DFT results

## samarium gallium garnet (SmGG)
r2SCAN results
samarium 5d occupation number per atom: 1.2
centroid of the occupied Sm 5d PDOS (E$_{VBM}$ = 0): -2.26 eV
gallium 4s occupation number per atom: 0.5
centroid of the occupied Ga 4s PDOS (E$_{VBM}$ = 0): -5.25 eV
gallium 4p occupation number per atom: 0.8
centroid of the occupied Ga 4p PDOS (E$_{VBM}$ = 0): -2.93 eV

## Mn(BF4)2 (space group C2/m)
r²SCAN+U+rVV10 results
remark: elastically unstable
mass per unit volume: 3.12 g/cm3

## orthorhombic V$_{12}$MoSn$_3$ (space group Pmmm)
r2SCAN results
computed energy gap: 0.00 eV

## tetragonal PtCuZn$_2$ (space group I4/mmm)
r2SCAN results
bare conduction-electron plasma energy E$_p$: 7.56 eV
minimum principal-axis bare plasma energy ħω_p,min: 6.71 eV
ħω of the lowest plasmon: 15.19 eV
−ε$_1$/ε$_2$ at 633 nm: 1.3
solar energy absorption of an opaque layer: 27 %
visible light transmittance of a 10 nm film: 40 %